Computed values

Formula & Space group & Theory & Result \\
\hline
Pd14MnLiS16 & No. 1 & r2SCAN & maximum atomic magnetic moment μ_max 3.70 μB; volume magnetization μ_0M 0.00 T; energy of the lowest non-ferromagnetic order relative to the ferromagnetic state -1 meV per magnetic atom \\
Pb4Au3CoY4 & No. 215 & r2SCAN & maximum atomic magnetic moment μ_max 1.72 μB; volume magnetization μ_0M 0.06 T; unsigned degree of spin polarisation at E_F 20 %; energy of the lowest non-ferromagnetic order relative to the ferromagnetic state 25 meV per magnetic atom \\